Calculated properties

HSE06 on r2SCAN geometries run on InGaZnO₄ with an amorphous structure, Ga atom (bonded to 5 O; 3.72 Å from the defect) at an O vacancy holding one H (charge +1; as H on metal; the missing O was bonded to 2 Ga and 1 Zn; nearest metals Ga at 1.8 Å, Zn at 2.0 Å, Ga at 2.8 Å, In at 2.9 Å and In at 3.4 Å) (remark: such values missed their lab check; a learned potential made the glass; includes a lasting rearrangement of the glass) finished: ⁷¹Ga NMR quadrupolar coupling parameter C_Q = -13.7 MHz